crystal; symmetry; functional; remark; energy relative to the fluorite structure [meV/atom]
polar orthorhombic HfO2; Pca21; DFT-PBEsol; -; -48.02
ZrO2; P42/nmc; DFT (LDA); doubtful: it includes the strain energy of another functional's geometry; -18.50